With r²SCAN+rVV10, we obtain for the band of the symmetric Mo-O stretch of O bonded to Hf and Mo (mixed with the bend of OH bonded to two Hf; 2 modes per cell) at the reacting site after the step O-H* + MoO2Cl2 → O-MoO2Cl* + HCl on OH-terminated amorphous HfO2 (6.7 OH nm⁻²) (1.2 nm² supercell) (remark: not checked against measurements; one small patch, and a learned potential made the glass; the product may have lower forms) an IR intensity per cell with the field normal to the surface of 130 km/mol.